First-principles data

compound; space group; system; method; remark; result
Y4Rh3; I-43d; -; revTPSS; -; V/N 22.1 Å3/atom
Cr-Ru compound CrRu₃; P6₃/mmc, no. 194; -; DFT-r2SCAN; -; V/N 13.4 Å3/atom
magnesium gold tantalum oxide (Mg₂Au₃TaO₆); C2/m, no. 12; -; DFT-r2SCAN; -; bulk modulus B 139 GPa
molybdenum selenide (Mo₇Se₈); P3₁, no. 144; -; DFT-r2SCAN; the magnetic order is undecided; magnetic moment per atom 0.13 μ_B/atom
Ba₅Nb₂O₉(O₂); C2/c, no. 15; -; DFT-r2SCAN; -; ε∞ (r2SCAN) 4.03
sodium hafnium molybdenum oxide (Na₂HfMoO₆); P-31c, no. 163; -; DFT-r2SCAN; -; "ρ 5.24 g/cm3; energy above the convex hull of competing phases 160 meV/atom; atomisation energy per atom 5.67 eV/atom"
Y₅Te₄Se₄; P2/m, no. 10; -; r2SCAN+rVV10; -; V/N 31.6 Å3/atom
(102)-oriented ZnBeGe₂N₄ surface; I-4, no. 82; -; DFT-r2SCAN; -; surface energy 2.15 J m⁻²
strontium actinium sulfide (SrAcS₂); R-3m, no. 166; -; DFT-r2SCAN; -; "G 37 GPa; tensile modulus 92 GPa"
Sr2CoTaO6; P-62c; (10-12) surface, no spin; DFT-r2SCAN; -; surface energy 1.86 J m⁻²
Ru₁₁TcO₄₇Br; P1, no. 1; -; DFT-HSE06; -; calculated energy gap 2.88 eV
CuIr2O6; Cmmm; -; DFT-r2SCAN; -; "ρ 9.67 g/cm3; energy above the convex hull of competing phases 30 meV/atom; atomisation energy per atom 4.72 eV/atom; N(EF) 0.37 per eV per atom"
manganese beryllium phosphide (MnBe₂P₂); P4₂/nmc, no. 137; -; DFT-HSE06; -; calculated energy gap 1.49 eV
copper iodide (CuI); P-3m1, no. 164; -; DFT-r2SCAN; -; magnetic moment per atom 0.00 μ_B/atom
Co-Os-Au-Al compound CoOs₂Au₃Al₄; P4/nmm, no. 129; -; DFT-r2SCAN; -; formation enthalpy -0.40 eV/atom
Na₃AsSe₃; P2₁3, no. 198; -; r2SCAN+rVV10; -; V/N 24.4 Å3/atom
Pt-Ag-Au compound Pt₃Ag₂Au₄; C2/m, no. 12; (001) face; r2SCAN+rVV10; -; work function Φ 5.20 eV
La-Ni-Pt compound LaNi₂Pt₃; P6/mmm, no. 191; -; DFT-r2SCAN; -; "majority-minus-minority spin polarisation of the current 0.00 %; min. plasma freq. over all directions 3.68 eV; maximum plasma frequency over all directions 3.85 eV; resistivity–mean free path product 13.7 10⁻¹⁶ Ω m²; resistivity times electron mean free path along the axis where the product is smallest 12.2 10⁻¹⁶ Ω m²; ρ × λ (worst-case axis) 14.6 10⁻¹⁶ Ω m²"
potassium zinc rhodium selenide (KZnRhSe₃); R3m, no. 160; -; DFT-HSE06; -; V/N 22.8 Å3/atom
CaTiN2; I-42d; -; DFT-r2SCAN; -; magnetic moment per atom 0.00 μ_B/atom
potassium indium oxide (K₃InO₃); C2/m, no. 12; -; DFT-r2SCAN; -; formation enthalpy -1.55 eV/atom
Ba6RuSb2; Fm-3m; (111) surface; r2SCAN+rVV10; -; surface energy 0.39 J m⁻²
Y-Ni compound YNi; Cmcm, no. 63; -; DFT-r2SCAN; -; "G 21 GPa; tensile modulus 59 GPa"
titanium antimonide (Ti₃Sb); Cmme, no. 67; (110) face; DFT-r2SCAN; -; surface energy 1.34 J m⁻²